Compound	Space group	System	Method	Remark	Enthalpy of solution at saturation [eV]	Volume difference relative to the pure host [Å³ per solute atom]
MoGe2	No. 62	dilute P solute	r2SCAN	it replaces Ge	0.46	-3.4
hexagonal WC	P-6m2	dilute Zr solute on W's site	r2SCAN	-	2.72	4.9